{"formula": "CdTe (F-43m) with Br on 1.56% of the Te sites (2.3×10²⁰ cm⁻³)", "case": "periodic array of neutral dopants, at the undoped r2SCAN+rVV10 lattice, no spin-orbit coupling", "xc": "TASK on r2SCAN geometries", "remark": "the same calculation in HSE06 missed its lab check", "EF − E_VBM [eV]": 2.580, "blue shift of the absorption edge [eV]": 0.669, "optical effective mass of electrons m*_opt [mₑ]": 0.304, "bare plasma frequency ωp [eV]": 1.01}